{"formula": "bare W(110)", "case": "reaction Hf(NMe2)4 → Hf(NMe2)3* + NMe2* (Hf(NMe2)4 = tetrakis(dimethylamido)hafnium) at a full inhibitor layer of pentanenitrile (bound by BuCN → C5H8N* + ½ H2; 2.7 per nm²), 1.48 nm² cell", "xc": "rev-vdW-DF2//r²SCAN+rVV10", "remark": "not checked against measurements", "transition-state energy referenced to the reactants at infinite separation [eV]": 1.22, "transition-state energy relative to the adsorbed state [eV]": 1.99, "ΔE‡ shift of the TS level by the inhibitor (inhibited − uninhibited, best site on each) [eV]": 4.22, "ΔE, separated reactants → adsorbed products [eV]": 0.63}
{"formula": "(0001)-oriented hexagonal La2O3 with a hydroxyl-terminated surface carrying 10.0 OH sites per nm²", "case": "reaction [C4H9S]* + HfCl4 → Cl* + [C4H9S]HfCl3 at a full inhibitor layer of butanethiol (bound by BuSH + OH* → C4H9S* + H2O; 5.8 per nm²), 1.20 nm² cell", "xc": "rev-vdW-DF2//r²SCAN+rVV10", "remark": "not checked against measurements; a higher saddle may lie on the way; from a constrained structure, not a true saddle; other bonds change too; the slab has a lower form; the surface has many forms, and lower ones may exist", "transition-state energy referenced to the reactants at infinite separation [eV]": 2.20, "transition-state energy relative to the adsorbed state [eV]": 2.51}
{"formula": "clean (100) surface of TiN", "case": "reaction [C7H6O]* + Ru(tmm)(CO)3 → [C7H6O]Ru(tmm)(CO)2* + CO (Ru(tmm)(CO)3 = tricarbonyl(trimethylenemethane)ruthenium) at a full inhibitor layer of benzaldehyde (bound by benzaldehyde → benzaldehyde*; 2.2 per nm²), less one molecule per cell,, 1.78 nm² cell", "xc": "optB88-vdW//r²SCAN+rVV10", "remark": "not checked against measurements; from a constrained structure, not a true saddle", "transition-state energy referenced to the reactants at infinite separation [eV]": 0.40, "transition-state energy relative to the adsorbed state [eV]": 1.45}
{"formula": "pristine Pt(111)", "case": "reaction Ru(dmpd)2 → C14H21Ru* + H* (by C-H scission; Ru(dmpd)2 = bis(2,4-dimethylpentadienyl)ruthenium), 1.07 nm² cell", "xc": "r²SCAN+rVV10", "remark": "this method missed its lab check on barriers; a higher saddle may lie on the way; its electronic state is in doubt", "transition-state energy referenced to the reactants at infinite separation [eV]": -1.83}
{"formula": "a-SiO2 (4.1 OH/nm²)", "case": "reaction CCTBA → Co2(CO)5(C6H10)* + CO (CCTBA = dicobalt hexacarbonyl tert-butylacetylene) at a full inhibitor layer of (dimethylamino)trimethylsilane (bound by SiMe3(NMe2) + H* → SiC3H9* + C2H7N; 2.8 per nm²), less one molecule per cell,, 1.45 nm² cell", "xc": "ωB97M-V//r²SCAN+rVV10", "remark": "not checked against measurements; from a constrained structure, not a true saddle; its electronic state is in doubt; one patch of a glass that a learned potential made; the slab has a lower form", "transition-state energy referenced to the reactants at infinite separation [eV]": 0.41, "transition-state energy relative to the adsorbed state [eV]": 1.35, "ΔE‡ shift of the TS level by the inhibitor (inhibited − uninhibited, best site on each) [eV]": 0.09}
{"formula": "amorphous Si3N4 film surface with NH2 and NH site densities of 4.3 and 4.3 nm⁻², respectively", "case": "reaction N-H* + HfCl4 → N-HfCl3* + HCl at a full inhibitor layer of octylphosphonic acid (bound by OctPO3H2 + NH2* → PC8H18O3* + NH3; 4.3 per nm²), less one molecule per cell,, 1.16 nm² cell", "xc": "r²SCAN+rVV10", "remark": "not checked against measurements; its edge-sharing tetrahedra may be unusually reactive; one patch of a glass that a learned potential made; the reference layer relaxed to a lower form; the slab has a lower form", "transition-state energy referenced to the reactants at infinite separation [eV]": 1.02, "transition-state energy relative to the adsorbed state [eV]": 1.39, "ΔE‡ shift of the TS level by the inhibitor (inhibited − uninhibited, best site on each) [eV]": 2.31, "ΔE, separated reactants → adsorbed products [eV]": 0.98, "ΔE_r for non-interacting reactants going to non-interacting products [eV]": 0.96}
{"formula": "a-Al2O3 (7.2 OH/nm²)", "case": "reaction O-H* + SiH2Cl2 → O-SiH2Cl* + HCl, 1.11 nm² cell", "xc": "ωB97M-V//r²SCAN+rVV10", "remark": "r2SCAN+rVV10 missed its lab check on barriers; a lower path may exist; an adduct forms first, over the path's highest saddle; one patch of a glass that a learned potential made; other bonds change too; the saddle covers only part of the step; the slab has a lower form", "transition-state energy (relative to the separated reactants, after an earlier step) [eV]": -0.97}
{"formula": "pristine Cu(111)", "case": "reaction Ru(EtCp)2 → C14H17Ru* + H* (by C-H scission; Ru(EtCp)2 = bis(ethylcyclopentadienyl)ruthenium) at a full inhibitor layer of 1,2,4-triazole (bound by triazole → C2H2N3* + ½ H2; 5.4 per nm²), 1.48 nm² cell", "xc": "r²SCAN+rVV10", "remark": "not checked against measurements; a lower path may exist; the inhibitors move aside, over an unknown barrier", "transition-state energy referenced to the reactants at infinite separation [eV]": 1.20, "transition-state energy relative to the adsorbed state [eV]": 1.96, "ΔE‡ shift of the TS level by the inhibitor (inhibited − uninhibited, best site on each) [eV]": 1.24}
{"formula": "a-HfO2 (6.7 OH/nm²)", "case": "reaction [C8H17O3P]H* + Hf(NMe2)4 → [C8H17O3P]Hf(NMe2)3* + HNMe2 (Hf(NMe2)4 = tetrakis(dimethylamido)hafnium) at a full inhibitor layer of octylphosphonic acid (bound by OctPO3H2 + OH* → PC8H17O3* + H* + H2O; 5.0 per nm²), 1.19 nm² cell", "xc": "r²SCAN+rVV10", "remark": "not checked against measurements; from a constrained structure, not a true saddle; one patch of a glass that a learned potential made; the reference layer relaxed to a lower form", "transition-state energy referenced to the reactants at infinite separation [eV]": 6.38, "transition-state energy relative to the adsorbed state [eV]": 6.98}
{"formula": "native oxide of Co metal (wurtzite CoO(0001) model, 5.7 bridging OH groups per nm²)", "case": "reaction Ru(tmm)(CO)3 → Ru(tmm)(CO)2* + CO (Ru(tmm)(CO)3 = tricarbonyl(trimethylenemethane)ruthenium) at a full inhibitor layer of (dimethylamino)trimethylsilane (bound by SiMe3(NMe2) + H* → SiC3H9* + C2H7N; 2.8 per nm²), 1.40 nm² cell", "xc": "HSE06-D3(BJ)//r²SCAN+rVV10", "remark": "not checked against measurements; from a constrained structure, not a true saddle", "transition-state energy referenced to the reactants at infinite separation [eV]": 4.12, "transition-state energy relative to the adsorbed state [eV]": 4.53, "ΔE‡ shift of the TS level by the inhibitor (inhibited − uninhibited, best site on each) [eV]": 2.93}
{"formula": "pristine Ru(0001)", "case": "reaction HfCp2Me2 → C12H15Hf* + H* (by C-H scission; HfCp2Me2 = bis(cyclopentadienyl)dimethylhafnium) at a full inhibitor layer of (dimethylamino)trimethylsilane (bound by SiMe3(NMe2) → SiC5H14N* + ½ H2; 1.9 per nm²), 1.57 nm² cell", "xc": "r²SCAN+rVV10", "remark": "not checked against measurements; the inhibitors move aside, over an unknown barrier", "transition-state energy referenced to the reactants at infinite separation [eV]": -0.09, "transition-state energy relative to the adsorbed state [eV]": 0.54, "ΔE‡ shift of the TS level by the inhibitor (inhibited − uninhibited, best site on each) [eV]": 1.30, "ΔE, separated reactants → adsorbed products [eV]": -1.06}
{"formula": "dimerized Si(100)-(2×1) slab bearing one NH2 per dimer along one side of the row and one H per dimer along the other", "case": "reaction Si-H* + RuO4 → Si-(RuO4·H)*, 1.18 nm² cell", "xc": "optB88-vdW//r²SCAN+rVV10", "remark": "r2SCAN+rVV10 missed its lab check on barriers; a lower path may exist", "transition-state energy referenced to the reactants at infinite separation [eV]": -0.70}
{"formula": "amorphous-like RuO2 layer on Ru(0001) with 3.8 surface OH per nm² (modelling Ru's native oxide)", "case": "reaction Hf(NMe2)4 → C8H23HfN4* + H* (by C-H scission; Hf(NMe2)4 = tetrakis(dimethylamido)hafnium) at a full inhibitor layer of butanethiol (bound by BuSH + OH* → C4H9S* + H2O; 3.8 per nm²), 1.57 nm² cell", "xc": "r²SCAN+rVV10", "remark": "not checked against measurements; an unconfirmed saddle; its electronic state is in doubt; one patch of a glass that a learned potential made", "transition-state energy referenced to the reactants at infinite separation [eV]": 0.29, "transition-state energy relative to the adsorbed state [eV]": 1.43, "ΔE‡ shift of the TS level by the inhibitor (inhibited − uninhibited, best site on each) [eV]": 2.59}
{"formula": "pristine Co(0001)", "case": "reaction Ru(EtCp)2 → C14H17Ru* + H* (by C-H scission; Ru(EtCp)2 = bis(ethylcyclopentadienyl)ruthenium) at a full inhibitor layer of trimethoxy(propyl)silane (bound by Si(nPr)(OMe)3 → SiC6H15O3* + ½ H2; 1.4 per nm²), 1.47 nm² cell", "xc": "r²SCAN+rVV10", "remark": "not checked against measurements; an unconfirmed saddle; the inhibitors move aside, over an unknown barrier", "transition-state energy referenced to the reactants at infinite separation [eV]": 0.08, "transition-state energy relative to the adsorbed state [eV]": 1.01, "ΔE‡ shift of the TS level by the inhibitor (inhibited − uninhibited, best site on each) [eV]": 0.69}
{"formula": "Mo(C6H6)* on a-TiO2 (4.1 OH/nm², formed via Mo(C6H6)2 → Mo(C6H6)* + C6H6)", "case": "reaction Mo(C6H6)* + H2 → MoH(C6H6)* + H* (with that H on an atom that held the fragment), 1.46 nm² cell", "xc": "r²SCAN+rVV10", "remark": "not checked against measurements; a lower path may exist; one patch of a glass that a learned potential made; the precursor's own reaction is doubtful; the reference surface relaxed to a lower form", "transition-state energy referenced to the reactants at infinite separation [eV]": 1.09}
{"formula": "clean CoSi2(111) whose top three atomic planes are Si, Co and Si, in that order", "case": "reaction MoO2Cl2 → MoO2Cl* + Cl* at a full inhibitor layer of butanethiol (bound by BuSH → C4H9S* + H*; 3.6 per nm²), less one molecule per cell,, 1.10 nm² cell", "xc": "optB88-vdW//r²SCAN+rVV10", "remark": "not checked against measurements", "transition-state energy referenced to the reactants at infinite separation [eV]": -1.81, "transition-state energy relative to the adsorbed state [eV]": 0.33, "ΔE‡ shift of the TS level by the inhibitor (inhibited − uninhibited, best site on each) [eV]": 0.63, "ΔE, separated reactants → adsorbed products [eV]": -1.89}
{"formula": "a-WO3 with 4.1 OH/nm² (W native oxide model)", "case": "reaction O-[C6H11]* + HfCl4 → O-HfCl3* + [C6H11]Cl at a full inhibitor layer of 3-hexyne (bound by hexyne + H* → C6H11*; 2.7 per nm²), less one molecule per cell,, 1.46 nm² cell", "xc": "HSE06-D3(BJ)//r²SCAN+rVV10", "remark": "not checked against measurements; from a constrained structure, not a true saddle; its electronic state is in doubt; one patch of a glass that a learned potential made; other bonds change too", "transition-state energy referenced to the reactants at infinite separation [eV]": 1.59, "transition-state energy relative to the adsorbed state [eV]": 2.52}